{"compound": "monoclinic Li2Se2AsPS2", "space_group": "#6", "method": "GGA-PBEsol", "E_form [eV per atom]": -0.62}
{"compound": "trigonal B2Al4Sb3As3", "space_group": "#156", "method": "HSEsol", "calculated energy gap [eV]": 0.63}